Computed values

formula; symmetry; case; theory; remark; result
tetragonal PtRhNiAl3; No. 139; -; SevenNet-0 (machine-learned potential); -; Debye temperature from elastic constants 248.5 K
tetragonal ScB4; No. 127; (100)-oriented surface, 10.4 Å film; r2SCAN meta-GGA; -; D(E) averaged from about 0.2 eV below to about 0.2 eV above EF 0.216 states/eV per atom
Rb3NbSe3Te; R3m; neutral Nb interstitial, 32-atom cell; HSE06 hybrid DFT; -; "calculated gap between the highest occupied and lowest unoccupied levels 0.951 eV; net magnetic moment of the simulation cell (spin only) 1 Bohr magnetons; largest local magnetic moment (spin contribution) 1.101 Bohr magnetons"
Mg4IrPtSi2; P-6m2; neutral Pt vacancy, 32-atom cell; vdW-DF2; -; D(E) averaged from about 0.4 eV below to about 0.4 eV above EF 0.219 states/eV per atom
monoclinic Fe2Pd5; No. 15; (001)-oriented surface, 10.5 Å film; HSE06 hybrid DFT; -; magnetic moment 1.19 μB per atom
orthorhombic Y5Ru2Au; No. 69; neutral missing Ru atom (site 1 of 2), 32-atom cell; HSE06 hybrid DFT; -; D(E) averaged from about 0.4 eV below to about 0.4 eV above EF 0.691 states/eV per atom
BiSb2GaTe6; Cm; sheet, 1 layer; HSE03; -; VBM depth below vacuum 5.07 eV
orthorhombic In2NP; No. 25; neutral missing In atom (next to 4 P), 24-atom cell; HSE06 hybrid DFT; doubtful; "net magnetic moment of the simulation cell (spin only) 0.000 Bohr magnetons; largest local magnetic moment (spin contribution) 0.000 Bohr magnetons"